Simulation summary

formula & symmetry & system & functional & result \\
\hline
rhombohedral Zr$_{3}$Pt$_{4}$ intermetallic & R-3 & (14-50) surface & r2SCAN & γ$_{surf}$ 1.6 J/m2 \\
tetragonal strontium indium phosphide (SrInP) & P4/nmm & - & r2SCAN & shear elastic modulus 26 GPa; elastic modulus (E) 64 GPa \\